According to rev-vdW-DF2, the reaction Al(CH3)3* → Al(CH3)2* + CH3* on Ru(10-15) precovered with 7.4 CH3 per nm² (1.35 nm² cell) (remark: this method missed its lab check on clean surfaces' barriers; a bond is so stretched that an adsorbate may be little more than its pieces; the layer rearranges into a higher form than its reference, and a lower one may exist; an adsorbed state may be short-lived) has an energy barrier for the surface reaction from the adsorbed initial state of 0.21 eV.

According to r2SCAN+rVV10//rev-vdW-DF2, the reaction MoO2Br2* → MoO2Br* + Br* on Mo(321) precovered with 12.6 NH per nm² (1.11 nm² cell) (remark: the same calculation in rev-vdW-DF2 missed its lab check on clean surfaces' barriers; it may split as it lands; a ligand has nearly left the adsorbed molecule) has an energy barrier for the surface reaction from the adsorbed initial state of 0.18 eV.